r²SCAN+rVV10 gives K2Pb2SeS2 [No. 12] a n(K 3p) per atom summed over filled states of 6.0, a band center ε_3p − E_VBM of occupied K states of -13.75 eV, a n(Pb 6s) per atom summed over filled states of 1.9, a band center ε_6s − E_VBM of occupied Pb states of -7.35 eV, a n(Pb 6p) per atom summed over filled states of 1.7 and a n(Se 4p) per atom summed over filled states of 5.0.